We ran r2SCAN+D3(BJ) on BaSbTe<sub>2</sub>F in P2<sub>1</sub>/c and found that its calculated direct band gap is 0.714 eV.
When Sc2CI2 in P-3m1 is calculated with HSE06+D3, the cell parameter a is 3.632 angstrom, the unit-cell parameter c is 10.20 angstrom, the crystal density is 5.069 g cm⁻³, the average nearest-neighbor distance ⟨d<sub>NN</sub>⟩ is 2.613 angstrom and the closest interatomic contact involving scandium is 2.405 angstrom.
When Cr<sub>2</sub>Fe in Fmmm is calculated with r²SCAN, the volume is 11 A^3/atom.
When RbKAuAs in P2<sub>1</sub>/m is calculated with HSE, the volume is 32 A^3/atom.
When Ag<sub>2</sub>InSn in P2<sub>1</sub>/m is calculated with DFT-LDA, the volume is 20 A^3/atom.
When TaNb<sub>2</sub>Ni<sub>2</sub>Al<sub>7</sub> in Cm is calculated with SevenNet-0 (machine-learned potential), the formation energy is -0.4 eV per atom.
We ran HSE on LuRu<sub>2</sub>BP in Cmcm and found that its formation energy is -0.8 eV per atom.
When FeNiLi<sub>2</sub> in P4mm is calculated with r²SCAN, the magnetization M is 0.8 μ_B/atom.
We ran r²SCAN on stannite Cu2ZnSiS4 in I-42m and found that its crystal density is 4.050 g cm⁻³, its average nearest-neighbor distance ⟨d<sub>NN</sub>⟩ is 2.208 angstrom, its cell parameter a is 5.223 angstrom, its unit-cell parameter c is 10.49 angstrom and its mean Zn-site bond distance (CN = 4) is 2.354 angstrom. As measured, Cu2ZnSiS4 (orthorhombic wurtz-stannite, Pmn21) has a density of 3.94 g/cm³ (observed).
We ran r2SCAN+D3(BJ) on C12H6Se6 in C2/c and found that its crystal density is 2.849 g cm⁻³, its average nearest-neighbor distance ⟨d<sub>NN</sub>⟩ is 1.360 angstrom, its angle between the a and c axes of the conventional cell is 93.04 degrees, its shortest Se–neighbor distance in the first coordination shell is 1.855 angstrom and its maximum first-shell bond length around selenium is 1.926 angstrom.
We ran CHGNet 0.3.0 (machine-learned potential) on PbV<sub>2</sub>O<sub>6</sub> (lead metavanadate) in P-31m (remark: without LO-TO splitting) and found that its top zone-centre optical mode is 759 cm^-1.
When TaMoCo<sub>10</sub> in R-3 is calculated with r2SCAN-L, the DOS near E<sub>F</sub> (about ±0.4 eV) is 1.103 states/eV per atom, the DOS spin polarization near E<sub>F</sub> is -40.48 % and the largest local magnetic moment (spin contribution) is 1.296 μ_B.
We ran PET-OMAD-S (machine-learned potential) on Ge<sub>4</sub>SSe<sub>2</sub>Te in P2/m (at 1.5 GPa) and found that its volume is 21 A^3/atom.
When Ag<sub>2</sub>O (silver(I) oxide) in Pnma is calculated with GGA-PBEsol, the formation energy is 0.0 eV per atom. Experiment gives Ag2O (Pn-3m) a formation enthalpy of -30.56 kJ/mol (298 K).
We ran revM11 on C<sub>7</sub>BrF<sub>4</sub>N in Pna2<sub>1</sub> (at 1 GPa) and found that its calculated band-gap energy is 9.3 eV.
When Zr<sub>10</sub>CrW in P-1 (-0.8% biaxial strain in the (001) plane) is calculated with PBEsol+DMFT, the calculated band-gap energy is 0.0 eV.
We ran rSCAN on cesium sodium scandium chloride double perovskite (remark: doubtful) and found that its hole eff. mass (directional harmonic avg.) is 1.724 m_e.
When RuRhNi<sub>2</sub>Cu<sub>8</sub> in I4/mmm is calculated with optB88-vdW (remark: doubtful), the DOS spin polarization near E<sub>F</sub> is -1.08 %.
We ran GGA-PBEsol on Al<sub>2</sub>GeS in I-42d (at 6 GPa) and found that its optical absorption threshold at 10 per micron is 2.087 eV, its reflectance R at λ = 589 nm is 39.19 %, its n at 589 nm is 4.287, its Im(ñ) at 589 nm is 0.496, its n at 193 nm is 1.551 and its Im(ñ) at 193 nm is 2.152.
When Ta<sub>3</sub>Ag in Pm-3n is calculated with GGA-PBEsol, the volume is 17 A^3/atom.
When WC (tungsten carbide) in P4/nmm (+2.25% biaxial strain in the (100) plane) is calculated with MS2, the DOS near E<sub>F</sub> (about ±0.2 eV) is 0.473 states/eV per atom and the average v<sub>F</sub> is 7.260 10⁵ m/s.
We ran r2SCAN+SOC on Dy2BiO2 in I4/mmm (at 2.5 GPa) and found that its DOS near E<sub>F</sub> (about ±0.2 eV) is 0.833 states/eV per atom, its largest local magnetic moment (spin contribution) is 4.694 μ_B and its highest atom-resolved orbital moment m<sub>L</sub> in absolute value is 0.737 μ_B.
We ran HISS on Hf<sub>2</sub>NbAl in Cmcm and found that its volume is 19 A^3/atom.
We ran EAM (force field) on gamma-TiCu (+0.75% shear strain between [001] and [100]) and found that its total energy per atom referenced to zero strain is 0.164 meV/atom and its shear stress is 0.546 GPa.
We ran HSE on Li<sub>4</sub>CdN<sub>2</sub> in C2/m and found that its optical absorption threshold at 10 per micron is 2.865 eV, its reflectance R at λ = 589 nm is 21.33 %, its n at 589 nm is 2.716, its Im(ñ) at 589 nm is 0.000, its n at 193 nm is 1.674 and its Im(ñ) at 193 nm is 1.417.
We ran r²SCAN on NbNi<sub>5</sub>Pd<sub>3</sub> in Imm2 (on the lattice of NbPd3Au5) and found that its magnetization M is 0.3 μ_B/atom.
We ran GGA-PBEsol on BaFeCoO<sub>6</sub> in P312 (at 1.5 GPa) and found that its cell parameter a is 4.862 angstrom, its unit-cell parameter c is 5.680 angstrom, its crystal density is 4.971 g cm⁻³, its average nearest-neighbor distance ⟨d<sub>NN</sub>⟩ is 1.911 angstrom and its mean Co-site bond distance (CN = 6) is 1.824 angstrom.
When V<sub>3</sub>Mo<sub>2</sub> in R-3m (-3% uniaxial strain along [11-20]) is calculated with GGA-PBEsol, the DOS near E<sub>F</sub> (about ±0.2 eV) is 0.798 states/eV per atom, the total energy per atom referenced to zero strain is 7.752 meV/atom and the uniaxial stress (+ tensile, − compressive) is -6.216 GPa.
When Al2TiN3 in Cmmm (on the lattice of Sc2TiN3) is calculated with r²SCAN, the average nearest-neighbor distance ⟨d<sub>NN</sub>⟩ is 2.159 angstrom and the mean Al-site bond distance (CN = 6) is 2.192 angstrom.
We ran PET-OMat-S (machine-learned potential) on TaNb<sub>10</sub> in C2/m (+0.5% biaxial strain in the (001) plane) and found that its total energy per atom referenced to zero strain is 0.404 meV/atom and its average in-plane stress (tensile positive) is 0.223 GPa.
When V<sub>2</sub>W<sub>2</sub>Mo<sub>3</sub> in C2/m (-2.25% biaxial strain in the (001) plane, other dimensions held) is calculated with r²SCAN, the average nearest-neighbor distance ⟨d<sub>NN</sub>⟩ is 2.621 angstrom, the shortest W–neighbor distance in the first coordination shell is 2.617 angstrom and the maximum first-shell bond length around tungsten is 2.709 angstrom.
When MnPtAl in P63/mmc is calculated with LAK, the magnetization M is 1.4 μ_B/atom.